{"formula": "Mg₆Al₂N", "sg": "Fm3̄m", "xc": "PET-OMAD-S (machine-learned potential)", "lowest optical phonon at the zone centre (negative if imaginary) [cm⁻¹]": 111.2}
{"formula": "InB4N5", "sg": "Imm2", "case": "at 1.5 GPa", "xc": "DFT (PBEsol)", "lowest optical phonon at the zone centre (negative if imaginary) [cm⁻¹]": 158.7, "mean lattice thermal conductivity at 300 K [W/(m K)]": 77.28, "mean lattice thermal conductivity at 300 K with a single isotope of each element [W/(m K)]": 82.87}
{"formula": "PtAg₃", "sg": "Pm3̄m", "xc": "rVV10", "lowest optical phonon at the zone centre (negative if imaginary) [cm⁻¹]": 105.0}
{"formula": "In₂Ga₂PSb₃", "sg": "Cm", "case": "at 6 gigapascals", "xc": "DFT (PBEsol)", "lowest optical phonon at the zone centre (negative if imaginary) [cm⁻¹]": 22.93}
{"formula": "AgZnAsS4", "sg": "I-4", "xc": "DFT (r2SCAN)", "lowest optical phonon at the zone centre (negative if imaginary) [cm⁻¹]": 54.74, "mean electronic relative permittivity": 6.690, "long-wavelength refractive index (mean over directions)": 2.586, "birefringence (extraordinary less ordinary index)": -0.037}
{"formula": "wurtzite boron phosphide", "sg": "P6₃mc", "case": "(112̄0)-plane biaxial strain: +0.75%", "xc": "DFT (LDA)", "lowest optical phonon at the zone centre (negative if imaginary) [cm⁻¹]": 214.4}
{"formula": "Li2MgI4", "sg": "C2/m", "xc": "hybrid DFT (HSE06)", "lowest optical phonon at the zone centre (negative if imaginary) [cm⁻¹]": 30.11}
{"formula": "Pd₇Cd", "sg": "Fm3̄m", "case": "+2.4% [110] uniaxial strain", "xc": "GFN1-xTB (tight binding)", "lowest optical phonon at the zone centre (negative if imaginary) [cm⁻¹]": 60.51}